Calculated properties

Ba4Ir2O9 (P-3m1), Br substituting for O (5-fold site), 1 in 18 by LDA => density of states within about 0.4 eV of the Fermi level 0.553 states/eV per atom, spin polarisation near the Fermi level -12.15 %, net spin moment of the cell 5.586 μB, largest spin moment on one atom 0.866 μB